Computed values

We ran transition-state theory on rev-vdW-DF2//r²SCAN+rVV10 on the reaction O-H* + HfCp(OMe)3 → O-Hf(C5H5)(OMe)2* + MeOH (HfCp(OMe)3 = (cyclopentadienyl)trimethoxohafnium) at a full inhibitor layer of butanethiol (bound by BuSH + OH* → C4H9S* + H2O; 3.3 per nm²), less one molecule per cell, on amorphous HfO2 with 6.7 OH per nm² (1.19 nm² cell, gas at 10 Pa) (remark: not checked against measurements; one patch of a glass that a learned potential made; with estimated vibrations) and found that its activation energy for reaction out of the adsorbed state from the Arrhenius equation at 250 °C is 0.58 eV, its base-10 logarithm of the unimolecular rate constant from the adsorbed state in s⁻¹ at 250 °C is 7.5, its log10 k_r (reverse reaction, k_r in s⁻¹) at 250 °C is 13.0 and its log10 of the reaction probability at 250 °C is -2.6. When H2O adsorbed on a full inhibitor layer of diethyl sulfide (bound by Et2S → C2H5S* + C2H5*; 2.7 per nm²) on bare W(110) slab (1.48 nm² supercell) is calculated with optB88-vdW//r²SCAN+rVV10 (remark: r2SCAN+rVV10 missed its lab check on layers' densities and losses; the reference surface relaxed to a lower form), the E_ads of the molecule (negative = bound) is -0.34 eV. We ran r²SCAN+rVV10 on tricarbonyl(trimethylenemethane)ruthenium adsorbed on a full inhibitor layer of 1,3-diisopropylimidazol-2-ylidene (bound by IiPr → C9H15N2* + ½ H2; 1.7 per nm²), less one molecule per cell, on TiN (100), bare (1.78 nm² supercell) (remark: not checked against measurements) and found that its E_ads of the molecule (negative = bound) is -1.44 eV. We ran rev-vdW-DF2//r²SCAN+rVV10 on the reaction Ru(chd)(CO)3 → Ru(chd)(CO)2* + CO* (Ru(chd)(CO)3 = tricarbonyl(1,3-cyclohexadiene)ruthenium) at a full inhibitor layer of acetylacetone (enol) (bound by Hacac → C5H7O2* + ½ H2; 2.7 per nm²), less one molecule per cell, on bare Cu(111) slab (1.48 nm² supercell) (remark: not checked against measurements; the inhibitors move aside, over an unknown barrier) and found that its TS energy relative to separated reactants is -0.21 eV, its activation energy from the adsorbed state is 0.56 eV, its change in transition-state energy due to the inhibitor (inhibited − uninhibited, most favorable site on each) is 0.22 eV and its reaction energy to the adsorbed products, relative to the separated reactants is -1.01 eV. We ran transition-state theory on r²SCAN+rVV10 on the reaction [C2H3O2]* + RuCpEt(CO)2 → [C2H3O2]Ru(C5H5)Et(CO)* + CO (RuCpEt(CO)2 = dicarbonyl(cyclopentadienyl)(ethyl)ruthenium) at a full inhibitor layer of acetic acid (bound by AcOH + OH* → C2H3O2* + H2O; 3.4 per nm²) on non-crystalline SiO2 with 4.1 surface OH groups per square nanometer (1.45 nm² slab cell, gas phase at 10 Pa) (remark: not checked against measurements; an unconfirmed saddle; one patch of a glass that a learned potential made; the slab has a lower form; with estimated vibrations) and found that its log10 of the forward prefactor in s⁻¹ at 250 °C, with the adsorbed state as the initial state is 12.8 and its base-10 logarithm of the unimolecular rate constant from the adsorbed state in s⁻¹ at 250 °C is -10.5. When MoO2Cl2 adsorbed on a full inhibitor layer of butanal (bound by butanal → C4H7O* + ½ H2; 6.1 per nm²) on bare Co(0001) (1.47 nm² cell) is calculated with r²SCAN+rVV10, the minimum Mo(molecule)–H(inhibitor) distance is 3.05 Å and the h(Mo) of the precursor above the uppermost heavy atom of the unperturbed layer is 3.1 Å. We ran RPBE//r²SCAN+rVV10 on the reaction Hf(OtBu)4 → Hf(OtBu)3* + OtBu* (Hf(OtBu)4 = tetrakis(tert-butoxo)hafnium) on Ru(0001), with a quarter layer of O in hcp hollows (2×2) (1.76 nm² cell) (remark: not checked against measurements) and found that its reaction energy from the separated reactants to the adsorbed products, with the surface annealed is 1.77 eV. We ran transition-state theory on r²SCAN+rVV10 on the reaction N-H* + Hf(NMe2)4 → N-Hf(NMe2)3* + HNMe2 (Hf(NMe2)4 = tetrakis(dimethylamido)hafnium) at a full inhibitor layer of (dimethylamino)trimethylsilane (bound by SiMe3(NMe2) + H* → SiC3H9* + C2H7N; 2.5 per nm²) on a-Si2N2O (NH2: 1.7 nm⁻², OH: 3.4 nm⁻², NH: 3.4 nm⁻²) (1.18 nm² slab cell, gas phase at 10 Pa) (remark: not checked against measurements; its edge-sharing tetrahedra may be unusually reactive; one patch of a glass that a learned potential made; the slab has a lower form; with estimated vibrations) and found that its activation energy for reaction out of the adsorbed state from the Arrhenius equation at 250 °C is 2.12 eV, its log10 of the forward prefactor in s⁻¹ at 250 °C, with the adsorbed state as the initial state is 6.0, its base-10 logarithm of the unimolecular rate constant from the adsorbed state in s⁻¹ at 250 °C is -14.4, its log10 k_r (reverse reaction, k_r in s⁻¹) at 250 °C is 8.8 and its log10 of the reaction probability at 250 °C is -28.0. We ran transition-state theory on optB88-vdW//r²SCAN+rVV10 on the reaction [C4H9S]* + Ru(tmm)(CO)3 → [C4H9S]Ru(tmm)(CO)2* + CO (Ru(tmm)(CO)3 = tricarbonyl(trimethylenemethane)ruthenium) at a full inhibitor layer of butanethiol (bound by BuSH → C4H9S* + ½ H2; 5.0 per nm²) on 0.50 ML O/Mo(110) in the (2×1) phase (3-fold hollow sites) (1.82 nm² slab cell, gas phase at 10 Pa) (remark: not checked against measurements; from a constrained structure, not a true saddle; with estimated vibrations) and found that its base-10 logarithm of the unimolecular rate constant from the adsorbed state in s⁻¹ at 250 °C is -17.9. When the reaction O-H* + MoO2(acac)2 → O-MoO2(acac)* + Hacac (MoO2(acac)2 = bis(acetylacetonato)dioxomolybdenum) at a full inhibitor layer of bis(dimethylamino)dimethylsilane (bound by SiMe2(NMe2)2 + H* → SiC4H12N* + C2H7N; 1.8 per nm²) on non-crystalline Al2O3 with 7.2 surface OH groups per square nanometer (1.11 nm² slab cell, gas phase at 10 Pa) is calculated with transition-state theory on HSE06-D3(BJ)//r²SCAN+rVV10 (remark: not checked against measurements; a higher saddle may lie on the way; an unconfirmed saddle; crowded by its periodic images; one patch of a glass that a learned potential made; the slab has a lower form; with estimated vibrations), the activation energy for reaction out of the adsorbed state from the Arrhenius equation at 250 °C is 0.86 eV and the base-10 logarithm of the unimolecular rate constant from the adsorbed state in s⁻¹ at 250 °C is 1.7. We ran optB88-vdW//r²SCAN+rVV10 on the reaction Ge-H* + Ru(tmm)(CO)3 → Ge-Ru(CO)3(tmm·H)* (Ru(tmm)(CO)3 = tricarbonyl(trimethylenemethane)ruthenium) on Si0.5Ge0.5(100)-(2×1) with the dangling bond of each dimer atom saturated by one H (1.22 nm² supercell) (remark: r2SCAN+rVV10 missed its lab check on barriers; a higher saddle may lie on the way; an unconfirmed saddle; one random arrangement of the alloy) and found that its activation energy from the adsorbed state is 1.40 eV and its TS energy relative to separated reactants is 0.85 eV. When the reaction Mo(C6H6)* + H2 → MoH(C6H6·H)* on amorphous WO3 with 4.1 OH per nm² (a model of tungsten's native oxide), carrying the product of Mo(C6H6)2 → Mo(C6H6)* + C6H6 (1.46 nm² supercell) is calculated with HSE06-D3(BJ)//r²SCAN+rVV10 (remark: not checked against measurements; a higher saddle may lie on the way; a lower path may exist; its electronic state is in doubt; one patch of a glass that a learned potential made; the precursor's own reaction is doubtful; the reference surface relaxed to a lower form; the saddle may be that of another motion; the surface rearranged as it relaxed), the TS energy relative to separated reactants is 0.90 eV.